DFT results

hafnium zirconium tungsten nitride HfZr4WN6 (P3m1)
functional: r2SCAN-L
electronic DOS in a window of about ±0.4 eV centered on the Fermi energy: 0.361 states/eV per atom